First-principles data

AlCo₃Mn₂ (Cmmm); HSE06 (remark: doubtful: it includes the strain energy of another functional's geometry); formation energy from the elements: -0.10 eV per atom
AcI₆KNa₂ (R3), neutral Iᵢ, supercell size: 30 atoms; PBEsol; theoretical largest eigenvalue gap in the neighborhood of the Fermi level: 3.292 eV; theoretical energy separation between the highest filled and lowest empty states: 0.000 eV
BeCd₃SeTe₃ (Cm); PBEsol (remark: doubtful); static ε_r: 11.1
ScInLa2Se6 (Pm); MACE-MPA-0 (machine-learned potential); shear modulus (VRH average): 15.42 GPa; E_Hill: 40.60 GPa; highest phonon frequency at q = 0 for the cell used in the calculation: 255.8 cm-1; ν_VRH: 0.316; longitudinal wave velocity of the polycrystalline aggregate: 3.290 km s⁻¹; isotropic aggregate V_S: 1.705 km s⁻¹
In2S3 (Fddd), neutral S vacancy (site 1 of 2), 40-atom cell, S-rich; r2SCAN; E_form: 2.52 eV
GaIn₅P₆ (P3m1), neutral V_In (site 3 of 5), supercell size: 36 atoms; r2SCAN (remark: doubtful); total spin magnetic moment of the cell: 0.998 Bohr magnetons
HfS₃Se₃TiZr (R3); HSE12; theoretical energy gap: 1.21 eV
B1 OZn; PBEsol; theoretical energy gap: 0.81 eV; vs experimental value: OZn (wurtzite, P63mc): band gap 3.2 eV
La4Au3Ag (Pm), Hf substituting for La (site 4 of 4), 1 in 16; HISS; density of states within about 0.4 eV of the Fermi energy: 0.656 states/eV per atom
CoGe₂Ir (P4/mmm); PBEsol+SOC; density of states within about 0.2 eV of the Fermi energy: 0.754 states/eV per atom; maximum spin magnetic moment on a single atom: 0.454 Bohr magnetons; maximum on-site orbital magnetic moment (absolute value): 0.034 Bohr magnetons
Mo₂S₇SeSn₂ (Pm); r2SCAN+rVV10; average distance between S and its 2 nearest neighbours: 2.475 Å; average distance between Se and its 2 nearest neighbours: 2.559 Å
Ag₈Sc (I4/mmm), neutral Sc_Ag (next to 11 Ag and 1 Sc), supercell size: 27 atoms; HSE12s; density of states within about 0.4 eV of the Fermi energy: 0.421 states/eV per atom
Fe₃In₂Ni₃Pt₈ (Fmm2); r2SCAN+rVV10 (remark: doubtful: it includes the strain energy of another functional's geometry); enthalpy of mixing ΔH_mix from the Pmmm end members Fe₃Pt₄In and Ni₃Pt₄In: -48.28 meV/atom
Cu₃Pd₄Sn₂ (C2/m); r2SCAN; formation energy from the elements: -0.32 eV per atom
Pd₆SbV (P4/mmm), neutral v_Pd (next to 8 Pd and 4 Sb), supercell size: 32 atoms; HSEsol; density of states within about 0.4 eV of the Fermi energy: 0.364 states/eV per atom; spin polarization ratio near the Fermi energy: 28.60 %; total spin magnetic moment of the cell: 8.085 Bohr magnetons; maximum spin magnetic moment on a single atom: 2.014 Bohr magnetons
AlCaGa₂InIr (Pmma), (001)-oriented surface, 7.1 Å slab; PBEsol; density of states within about 0.2 eV of the Fermi energy: 0.804 states/eV per atom
Ge₂Pd₂S₄SeTe (Cm); rev-vdW-DF2; theoretical energy gap: 0.90 eV
S₇Ta₂TeW₂ (P3m1), Al_W (next to 3 S and 3 Te), site fraction 1/8; r2SCAN+D3(BJ) (remark: doubtful: the cells may differ in a second way, such as a distortion that only some of them made, so their differences needn't come from the stated change); density of states within about 0.4 eV of the Fermi energy: 0.399 states/eV per atom
Pd₄Ti₄Zn (I4/mmm), (001)-oriented surface, 7.6 Å slab; LDA (remark: doubtful: it includes the strain energy of another functional's geometry); surface energy σ: 2.15 J/m^2
As₂BiSr₅ (Fmmm), Si_As, site fraction 1/8; r2SCAN; density of states within about 0.4 eV of the Fermi energy: 0.297 states/eV per atom
ordered GaAs₀.₆Sb₀.₄ (I-4m2), (100)-oriented surface, 4.1 Å slab; HISS; electron affinity (EA): 3.65 eV
Au₄Cu₄Ge (I4/mmm), (001)-oriented surface, 7.5 Å slab; PBEsol; surface energy σ: 1.23 J/m^2
HfS₈Sn₃ (R-3m); PBEsol (remark: doubtful); static ε_r: 22.4
ordered Rb₀.₅K₂.₅As (P3m1), (11-20)-oriented surface, 14.4 Å slab; HSEsol; electron affinity (EA): 2.05 eV
Ag₈Sn (I4/mmm), (001)-oriented surface, 8.1 Å slab; LDA (remark: doubtful); density of states within about 0.2 eV of the Fermi energy: 0.236 states/eV per atom
FrNa₂P (Pmmn), (100)-oriented surface, 9.9 Å slab; HSE12s; E_vac − E_VBM: 2.87 eV
Mg3Cd2Zn3O8 (Pm), neutral Cd vacancy (site 2 of 2), 32-atom cell; LDA; total spin magnetic moment of the cell: 2 Bohr magnetons; maximum spin magnetic moment on a single atom: 0.340 Bohr magnetons
CuLa₃Pd₈ (Cm); HSE06; density of states within about 0.4 eV of the Fermi energy: 0.295 states/eV per atom
Ba2TiTaO6 (Fm-3m), neutral Ba vacancy, 40-atom cell; PBEsol+DMFT; largest screened d-shell local moment in the paramagnetic phase: 0.251 Bohr magnetons; instantaneous d-shell moment (maximum over sites): 1.235 Bohr magnetons
2H-CuO₂Sc, Ir_Sc, site fraction 1/8; PBEsol; theoretical largest eigenvalue gap in the neighborhood of the Fermi level: 1.788 eV; theoretical energy separation between the highest filled and lowest empty states: 1.788 eV; vs experimental value: undoped CuO2Sc (phase not stated): optical gap 3.3 eV
FeNi₃ (P6₃/mmc), (0001)-oriented surface, 8.0 Å slab; SCAN+rVV10 (remark: doubtful: it includes the strain energy of another functional's geometry); surface energy σ: 2.47 J/m^2
SeSiY₂ (R-3m), (11-20)-oriented surface, 12.1 Å slab; r2SCAN+rVV10; surface energy σ: 1.49 J/m^2